Q: What does DFT (PBE) give for ordered Mg0.5Zn0.5Se0.25Te0.75 (R3m)?
A: The enthalpy of formation is -0.7 eV per atom.

Q: What does DFT (PBE) give for Lu3Co3Bi4 (I-43d)?
A: The enthalpy of formation is -0.3 eV per atom.

Q: What does DFT (PBE) give for Pb2NbSnO6 (P4/mmm) (remark: doubtful: it includes the strain energy of another functional's geometry)?
A: The enthalpy of formation is -1.6 eV per atom.

Q: What does PET-MAD-S 1.6 (machine-learned potential) give for BGaAl2Sb4 (Cm)?
A: The enthalpy of formation is 0.0 eV per atom.

Task: estimate the PET-OMat-S (machine-learned potential) result for ordered In0.5Al0.5As (P4/mmm).
Answer: enthalpy of formation 0.0 eV per atom

Q: What does DFT (PBE) give for ScVSn2 (Pmn21) (spins ferromagnetic) (remark: doubtful: it includes the strain energy of another functional's geometry)?
A: The enthalpy of formation is -0.1 eV per atom.

Task: estimate the DFT (PBE) result for SnTiN2 (Ima2) (remark: doubtful: it includes the strain energy of another functional's geometry).
Answer: enthalpy of formation -0.6 eV per atom

Task: estimate the SevenNet-l3i5 (machine-learned potential) result for VTaTiC3 (P3m1).
Answer: enthalpy of formation -0.7 eV per atom

Q: What does r2SCAN+rVV10 give for HfZrSi2O8 (I-4) (remark: doubtful: it includes the strain energy of another functional's geometry)?
A: The enthalpy of formation is -3.5 eV per atom.

Q: What does DFT-LDA give for W2MoO9 (Cmmm)?
A: The enthalpy of formation is -2.5 eV per atom.

Task: estimate the DFT (PBE) result for TiW (P4/mmm).
Answer: enthalpy of formation 0.1 eV per atom

Q: What does PBE+U give for FeVOF5 (P3_1)?
A: The enthalpy of formation is -2.8 eV per atom.

Task: estimate the DFT (PBE) result for Ni4SiGe3 (Pm) (remark: doubtful: it includes the strain energy of another functional's geometry).
Answer: enthalpy of formation -0.3 eV per atom

Task: estimate the DFT (PBE) result for WMoRu3Co3 (Pm).
Answer: enthalpy of formation -0.1 eV per atom

Q: What does revPBE+D3(BJ) give for ordered CdS0.5Se0.5 (P3m1)?
A: The enthalpy of formation is -0.6 eV per atom.

Task: estimate the PET-OMat-S (machine-learned potential) result for Ca2Hg2CS (P-6).
Answer: enthalpy of formation -0.1 eV per atom